{"compound": "ZrSi2 (zirconium disilicide)", "space_group": "#63", "system": "platinum at an interstitial site (Pt_{i})", "method": "r²SCAN", "remark": "not checked against measurements", "heat of solution of Pt from bulk platinum [eV]": -0.71}